## formation of [In(C3H11N2)(OH)(H2O)4]³⁺ from [In(H2O)6]³⁺ and C3H10N2 in water with loss of H2O, ligand, in any protonation state: 1,3-diaminopropane
r2SCAN-D4/SMD//B3LYP-D4 with no outer waters results
remark: the same calculation in ωB97M-V/SMD missed its lab check; the method's mean absolute error on like measurements is 8.8 log units
common logarithm of the equilibrium binding constant at 25 °C: 16.2

## reaction of [Pb(HO2)(H2O)5]⁺ with HO2⁻ in water yielding dissolved [Pb(HO2)(H2O2)(OH)(H2O)] plus 3 H2O, ligand, in any protonation state: peroxide
PBE0-D3(BJ)/SMD//B3LYP-D4 with 12 explicit outer waters results
remark: the same calculation in ωB97M-V/SMD missed its lab check; the method's mean absolute error on like measurements is 2.2 log units
common logarithm of the equilibrium binding constant at 25 °C: 3.2

## binding of HO2⁻ to [Ni(HO2)(H2O)5]⁺ in water to form [Ni(HO2)2(H2O)4] and H2O, ligand, in any protonation state: peroxide
ωB97M-V/C-PCM//B3LYP-D4 with no outer waters results
remark: the same calculation in ωB97M-V/SMD missed its lab check
common logarithm of the equilibrium binding constant at 25 °C: 12.5

## the aqueous equilibrium [Ca(H2O)8]²⁺ + C6H5O7³⁻ ⇌ [Ca(C6H5O7)(H2O)5]⁻ + 3 H2O, ligand, in any protonation state: citrate
ωB97M-V/SMD//B3LYP-D4 with 12 explicit outer waters results
remark: this method missed its lab check; the method's mean absolute error on like measurements is 1.8 log units
common logarithm of the equilibrium binding constant at 25 °C: 8.9
standard reaction free energy ΔG° at 25 °C: -51.0 kJ/mol

## ligand substitution [In(H2O)6]³⁺ + C2H4NO2⁻ → [In(C2H4NO2)(H2O)4]²⁺ + 2 H2O in water, ligand, in any protonation state: acetohydroxamate
ωB97M-V/SMD//B3LYP-D4 with 12 explicit outer waters plus a DLPNO-CCSD(T) correction found without them results
remark: the same calculation in ωB97M-V/SMD missed its lab check; the method's mean absolute error on like measurements is 2.3 log units
common logarithm of the equilibrium binding constant at 25 °C: 13.0

## the aqueous equilibrium [Pd(H2O)4]²⁺ + NO3⁻ ⇌ [Pd(NO3)(H2O)3]⁺ + H2O, ligand, in any protonation state: nitrate
ωB97M-V/SMD//B3LYP-D4 with no outer waters results
remark: this method missed its lab check; the method's mean absolute error on like measurements is 8.1 log units
common logarithm of the equilibrium binding constant at 25 °C: 4.9
standard reaction free energy ΔG° at 25 °C: -28.1 kJ/mol

## formation of [Cu(C3H6NO2)(H2O)4]⁺ from [Cu(H2O)6]²⁺ and C3H6NO2⁻ with release of 2 H2O in aqueous solution, ligand, in any protonation state: L-alaninate
ωB97M-V/C-PCM//B3LYP-D4 with no outer waters results
remark: the same calculation in ωB97M-V/SMD missed its lab check
common logarithm of the equilibrium binding constant at 25 °C: 23.7

## [Fe(H2O)6]^3+ + C7H5N2^- <=> [Fe(C7H6N2)(OH)(H2O)4]^2+ + H2O (aqueous), ligand, in any protonation state: benzimidazole
PBE0-D3(BJ)/SMD//B3LYP-D4 with 12 explicit outer waters results
remark: the same calculation in ωB97M-V/SMD missed its lab check; the method's mean absolute error on like measurements is 2.2 log units
common logarithm of the equilibrium binding constant at 25 °C: 13.8

## displacement of 4 H2O from aqueous [Pb(H2O)6]²⁺ by C6H5O7³⁻ to form [Pb(C6H5O7)(H2O)2]⁻, ligand, in any protonation state: citrate
LC-ωPBE-D3(BJ)/SMD//B3LYP-D4 with no outer waters results
remark: the same calculation in ωB97M-V/SMD missed its lab check; the method's mean absolute error on like measurements is 8.8 log units
common logarithm of the equilibrium binding constant at 25 °C: 22.1

## the aqueous equilibrium [Ni(H2O)6]²⁺ + NCS⁻ ⇌ [Ni(NCS)(H2O)5]⁺ + H2O, ligand, in any protonation state: thiocyanate
PBE0-D3(BJ)/SMD//B3LYP-D4 with no outer waters results
remark: the same calculation in ωB97M-V/SMD missed its lab check; the method's mean absolute error on like measurements is 8.8 log units
common logarithm of the equilibrium binding constant at 25 °C: 7.9

## [Ce(H2O)8]^3+ + C2H3O2^- <=> [Ce(C2H3O2)(H2O)7]^2+ + H2O (aqueous), ligand, in any protonation state: acetate
r2SCAN-D4/SMD//B3LYP-D4 with no outer waters results
remark: the same calculation in ωB97M-V/SMD missed its lab check; the method's mean absolute error on like measurements is 8.8 log units; Ce's f orbital was held fixed, which can move it by several kJ/mol
common logarithm of the equilibrium binding constant at 25 °C: 8.2

## conversion of aqueous [Ru(H2O)6]²⁺ to [Ru(C2H3O2)(H2O)5]⁺ by uptake of C2H3O2⁻ and loss of H2O, ligand, in any protonation state: acetate
ωB97M-V/SMD//B3LYP-D4 with no outer waters results
remark: this method missed its lab check; the method's mean absolute error on like measurements is 8.1 log units
common logarithm of the equilibrium binding constant at 25 °C: 8.3
standard reaction free energy ΔG° at 25 °C: -47.3 kJ/mol

## conversion of [AgCl(H2O)3] to [AgCl2]⁻ in water by uptake of one Cl⁻ ion and loss of 3 H2O
PBE0-D3(BJ)/SMD//B3LYP-D4 with 12 explicit outer waters results
remark: the same calculation in ωB97M-V/SMD missed its lab check; the method's mean absolute error on like measurements is 2.2 log units
common logarithm of the equilibrium binding constant at 25 °C: 3.6

## reaction [CeF3(H2O)5]⁺ + F⁻ ⇌ [CeF4(H2O)4] + H2O in aqueous solution
ωB97M-V/SMD//B3LYP-D4 with no outer waters results
remark: this method missed its lab check; the method's mean absolute error on like measurements is 8.1 log units
common logarithm of the equilibrium binding constant at 25 °C: 18.2
standard reaction free energy ΔG° at 25 °C: -103.8 kJ/mol

## aqueous equilibrium [FeCl4]⁻ + Cl⁻ + H2O ⇌ [FeCl5(H2O)]²⁻
ωB97M-V/SMD//B3LYP-D4 with no outer waters results
remark: this method missed its lab check; the method's mean absolute error on like measurements is 8.1 log units
common logarithm of the equilibrium binding constant at 25 °C: -5.5
standard reaction free energy ΔG° at 25 °C: 31.2 kJ/mol

## ligand substitution [Hg(NH3)3(H2O)2]²⁺ + NH3 ⇄ [Hg(NH3)4]²⁺ + 2 H2O in aqueous medium
PBE0-D3(BJ)/SMD//B3LYP-D4 with 12 explicit outer waters results
remark: the same calculation in ωB97M-V/SMD missed its lab check; the method's mean absolute error on like measurements is 2.2 log units
common logarithm of the equilibrium binding constant at 25 °C: 1.6